Simulation summary

DFT (r2SCAN) predicts that MoV5Sb2 (P-4m2) has a bulk modulus of 196 GPa.
DFT (r2SCAN) gives LaSbO4 (C2/c) a bulk modulus of 135 GPa.
DFT (r2SCAN) gives AgCu2SiS4 (I-42m) a bulk modulus of 79 GPa.
DFT (r2SCAN) predicts that GaMg3Sr4 (P4/mmm) has a bulk modulus of 23 GPa.
r2SCAN+rVV10 gives Nd2Xe5F46As6 (C2/m) a bulk modulus of 17 GPa.
DFT (r2SCAN) gives MnPrSi (P4/nmm) a bulk modulus of 73 GPa.
DFT (r2SCAN) gives MnZn2AgSe4 (I-42m) a bulk modulus of 58 GPa.
DFT (r2SCAN) gives Ba4GeN4 (P-1) a bulk modulus of 57 GPa.